Simulation summary

CsGaCl3 in P-1, (010) surface, 19.9 Å film / GGA-PBEsol / average distance from each atom to its closest neighbor 2.480 Å / film thickness t from the outermost nuclear positions 18.26 Å / minimum atomic pair distance r_min 2.211 Å
YScN2 in #12, (010) slab, 5.0 Å thick layer / r2SCAN meta-GGA / average distance from each atom to its closest neighbor 2.224 Å / film thickness t from the outermost nuclear positions 3.333 Å / minimum atomic pair distance r_min 2.156 Å